Calculated properties

crystal  symmetry  case  theory  remark  result  lab value
monoclinic HfTaNb₂S₈  C2/m  nanosheet, 2 ML  MS0  -  work function 5.6 eV  -
cubic NaLuPd₆O₈  Pm3̄  neutral native Pd interstitial, 32-atom supercell  HSE06  -  computed widest gap near the Fermi level 0.579 eV; computed gap between filled and empty levels 0.579 eV  -
trigonal VHfTaC₃  P3m1  -  PBEsol  -  density of states within about 0.4 eV of the Fermi level 0.366 states/eV per atom  -
Ga6PAs5  P-4m2  neutral Ga vacancy (site 2 of 3), 24-atom cell  HSE06  -  computed widest gap near the Fermi level 1.173 eV; computed gap between filled and empty levels 0.000 eV  -
rhombohedral Ga₂Al₃PAs₄  R3m  -  r2SCAN  -  computed smallest direct gap 1.600 eV  -
trigonal RhZn₁₅  P312  -  PBEsol  -  density of states within about 0.4 eV of the Fermi level 0.240 states/eV per atom  -
tetragonal Mg₃Au₂In  P4/mmm  (101) face, 9.5 Å thick  PET-MAD-S 1.6 (machine-learned potential)  -  surface energy 1.0 J/m²  -
trigonal RbLiCrO₄  P31c  neutral Rb vacancy defect, 42-atom simulation cell, with respect to the elemental phases  PBEsol  -  formation energy 5.4 eV  -
CdPSe2S  C2/m  -  TM  -  mean electron effective mass 0.24 electron masses  -
Ag2ZnSiS4  Pmn21  -  r2SCAN  -  computed band gap 1.9 eV  Ag2ZnSiS4 (Pc): optical gap 3.28 eV
tetragonal ScHf₃Ir₁₂  P4/mmm  neutral Ir vacancy defect (site 4 of 5), 32-atom supercell  rev-vdW-DF2  -  density of states within about 0.4 eV of the Fermi level 0.833 states/eV per atom  -
double perovskite NaMgLaTeO₆  -  -  PBEsol  -  median energy of the optical transitions 8.864 eV  -
monoclinic NbVC  C2/m  (010) face, 7.5 Å thick  HISS  -  density of states within about 0.2 eV of the Fermi level 0.422 states/eV per atom  -
tetragonal La₂Cu₂Ga  P4/mbm  -  r2SCAN+SOC  -  density of states within about 0.4 eV of the Fermi level 0.680 states/eV per atom  -
monoclinic Cs₄RhO₄  C2/m  (010) face, 13.2 Å thick  mBEEF  -  ionization potential 3.6 eV  -
CsMnBr3  P63/mmc  (10-10) surface, 13.1 Å film  r2SCAN+rVV10  not the ground state  net magnetic moment 1.0 μB per atom  -
tetragonal Au₂CuIn  I4/mmm  (100) face, 4.2 Å thick  PET-OMAD-S (machine-learned potential)  -  surface energy 0.9 J/m²  -
BaMgAu  -  (101) film, about 12 Å thick (on the ordered crystal's own axes)  PBEsol  -  density of states within about 0.2 eV of the Fermi level 0.768 states/eV per atom  -
monoclinic VOF₂  P2₁/c  As on the O site, 1 in every 8 substituted  r2SCAN  -  computed gap between filled and empty levels 0.037 eV  -
Zr3Ti3NiSb2  P31m  neutral Ni-on-Sb antisite, 27-atom cell  r2SCAN  -  mean outward shift of the defect site's first shell of neighbours -0.108 Å; largest shift of a host atom 0.180 Å  -
trigonal Cu₃Al₂GaTe₆  P31m  -  r2SCAN  -  formation energy -0.3 eV per atom  -
orthorhombic Y₅SbBi₄  Immm  -  PBEsol  -  volume 30 Å³ per atom  -
MnRh3Ga2  P-3m1  -  SevenNet-0 (machine-learned potential)  -  bulk modulus 178 GPa  -
orthorhombic Ba₂Pt₄Ga₃Sb  C222  neutral Ga-on-Ba antisite, 30-atom supercell  HISS  -  density of states within about 0.4 eV of the Fermi level 0.324 states/eV per atom  -
trigonal PtCuAl  P3̄m1  Pd on the Pt site, 1 in every 12 substituted  r2SCAN  -  lattice constant a 4.252 Å; lattice constant c 5.220 Å; mean distance from the doped site to its 14 nearest neighbours 2.795 Å; change in volume per atom -0.071 %  -
SrCaMg2Zn2Ge4  C222  -  PBEsol  -  volume 21 Å³ per atom  -
tetragonal In₄PAsSb₂  P4̄m2  neutral In-on-Sb antisite, 32-atom simulation cell, with respect to the elemental phases  PBEsol+D3(BJ)  doubtful: it includes the strain energy of another functional's geometry  formation energy 1.3 eV  -
monoclinic Ba₂Ti₆O₁₃  C2/m  Y on the Ba site, 1 in every 4 substituted  mBEEF  -  density of states within about 0.4 eV of the Fermi level 0.327 states/eV per atom  -
monoclinic Sb₄SSeTe₄  Cm  nanosheet, 2 ML  r2SCAN+D3(BJ)  -  cleavage energy 0.4 J/m²  -
trigonal LiRuF₆  P312  -  r2SCAN  -  largest spin moment on one atom 2.175 μB  -
tetragonal CuCd₂GaTe₄  I4̄2m  Zn on the Cd site, 1 in every 8 substituted  LDA  doubtful: it includes the strain energy of another functional's geometry  substitution energy 0.0 eV  -
monoclinic YMoN₃  C2/c  (001) face, 11.5 Å thick  PBEsol  -  ionization potential 5.7 eV  -